- gas-phase reaction MoCl4(OiPr) → MoCl4 + OiPr: PBE0-D3(BJ) reactant Mo-O distance to the leaving group 1.767 Å, overall Wiberg-Mayer bond order between the leaving ligand and the rest of the complex 1.23, relaxed force constant of the bond that breaks 472 N/m, Bader fragment charge of the leaving ligand before dissociation -0.29 e, vertical bond dissociation energy, electronic energy only 401 kJ mol⁻¹
- gas-phase reaction MoO(OEt)4 → MoO(OEt)3 + OEt: PBE0-D3(BJ) reactant Mo-O distance to the leaving group 1.905 Å, overall Wiberg-Mayer bond order between the leaving ligand and the rest of the complex 0.79, relaxed force constant of the bond that breaks 296 N/m, Bader fragment charge of the leaving ligand before dissociation -0.52 e, vertical bond dissociation energy, electronic energy only 393 kJ mol⁻¹
- gas-phase reaction MoCl5(OSiMe3) → MoCl5 + OSiMe3: PBE0-D3(BJ) reactant Mo-O distance to the leaving group 1.787 Å, overall Wiberg-Mayer bond order between the leaving ligand and the rest of the complex 1.20, relaxed force constant of the bond that breaks 469 N/m, Bader fragment charge of the leaving ligand before dissociation -0.25 e, vertical bond dissociation energy, electronic energy only 370 kJ mol⁻¹
- gas-phase reaction Mo(OtBu)6 → Mo(OtBu)5 + OtBu: PBE0-D3(BJ) reactant Mo-O distance to the leaving group 1.894 Å, overall Wiberg-Mayer bond order between the leaving ligand and the rest of the complex 0.84, relaxed force constant of the bond that breaks 269 N/m, Bader fragment charge of the leaving ligand before dissociation -0.50 e, vertical bond dissociation energy, electronic energy only 351 kJ mol⁻¹